With r²SCAN+D3(BJ), we obtain for a sheet of Ag2TeI6 (P-31m) (1 layer) a formation enthalpy of -0.4 eV per atom. Calculations on Co4NiPtAl6 (C2/m, #12) with r²SCAN yield a magnetic moment of 0.2 Bohr magnetons per atom. With HSE06, we obtain for Ti4InSnC2 (P-6m2, #187) a theoretical bandgap energy of 0.0 eV. With optB88-vdW, we obtain for Sc3As2Se(100) (Immm, #71) (7.6 Å thick film) (remark: doubtful: it includes the strain energy of another functional's geometry) a surface energy σ of 1.4 J/m². With PBEsol, we obtain for the (100) surface of Sr2CuFeO3S (P4/nmm) (9.6 Å film) an average DOS within approximately ±0.2 eV of the Fermi level of 0.281 states/eV per atom, a spin polarisation in the vicinity of the Fermi level of -59.86 % and a maximum local spin moment of 3.488 Bohr magnetons. With PBEsol, we obtain for La8Zn (I4/mmm, #139) a K0 of 30 GPa. With PET-OMat-S+D3(BJ) (machine-learned potential), we obtain for Te substituting for Sb (site 2 of 3) in SbS (P-3m1) (1 in 18) an energy of substitution of 1.0 eV. Calculations on Pd4Ag(001) (Immm, #71) (13.8 Å thick film) with HISS yield a theoretical bandgap energy of 0.0 eV. Calculations on Zr4AuAs(101) (P4/mcc, #124) (6.3 Å thick film) with HSE06 yield an average DOS within approximately ±0.2 eV of the Fermi level of 0.771 states/eV per atom. Calculations on HfTaSi2C4(11-20) (P3m1, #156) (8.1 Å thick film) with HSE06 (remark: doubtful: it includes the strain energy of another functional's geometry) yield a surface energy σ of 1.7 J/m². Calculations on Cs4BaSrCd2As4 (I-42m) with PBEsol+D3 yield a harmonic average of the effective mass of holes over crystal directions of 1.915 m0 and a ΔH_mix relative to Cs2SrCdAs2 (P-4m2) and Cs2BaCdAs2 (P-4m2) of 1.595 meV/atom. With HSE06, we obtain for the (100) surface of SrTeF6 (C2/m) (8.9 Å film) a CBM depth below vacuum of 1.9 eV. With PET-OMat-S (machine-learned potential), we obtain for Ag10Zn2AsP (I4/mmm, #139) a shear sound speed (polycrystalline) of 1.490 km/s and a Debye temperature (elastic) of 189.8 K. With PBEsol, we obtain for Ag4Hg2Sn2S5ClSe2 (P1, #1) (intermediate pair) (remark: doubtful) a pair interaction energy (negative = attractive) of -0.538 eV. With optB88-vdW, we obtain for the (100) surface of Cs2PdHgCl6 (I4/mmm) (11.1 Å film) (remark: doubtful: it includes the strain energy of another functional's geometry) a surface energy σ of 0.3 J/m². With PBEsol, we obtain for V3Se4(0001) (P63/m, #176) (5.0 Å thick film) an average DOS within approximately ±0.2 eV of the Fermi level of 0.942 states/eV per atom. With HSE06, we obtain for V_Lu^0 in Ra2LuMoO6 (Fm-3m, #225) (calculated in a cell of 40 atoms) an average DOS within approximately ±0.4 eV of the Fermi level of 0.140 states/eV per atom. With PET-MAD-S 1.6+D3(BJ) (machine-learned potential), we obtain for HfSe(100) (I41md, #109) (7.0 Å thick film) a surface energy σ of 1.6 J/m². Calculations on Sn_As (site 2 of 3) in Ga6As5Sb (Pmm2, #25) (1/20 substitution) with SG4 (remark: doubtful: it includes the strain energy of another functional's geometry) yield an energy of substitution of 1.2 eV. With PBEsol, we obtain for Ge_As (next to 1 Al and 3 Ga) in Ga2Al2N3As (P1, #1) (1/4 substitution) an energy of substitution of 0.6 eV. Calculations on AuSn(100) (Pnma, #62) (4.3 Å thick film) with LDA (remark: doubtful: it includes the strain energy of another functional's geometry) yield a surface energy σ of 0.8 J/m². With r²SCAN, we obtain for rutile MoO2(110) (3.5 Å thick film) a mean nearest-neighbour distance of 1.946 Å, a film thickness measured between the outermost atomic centers of 2.650 Å and a shortest nearest-neighbor distance of 1.894 Å. Calculations on double perovskite Cs2AgAuCl6(100) (I4/mmm, #139) (14.4 Å thick film) with r²SCAN+D3(BJ)+SOC yield a surface energy σ of 0.3 J/m². Calculations on a (010) slab of SiS2 (thickness of about 12 Å, with substitution of the outermost S by Te) with HSE06 yield a theoretical minimum direct energy gap of 2.705 eV.